| crystal | symmetry | theory | volume [Å³/atom] |
|---|---|---|---|
| Mn₃N | P6̄m2, hexagonal | DFT-HSE06 | 8.8 |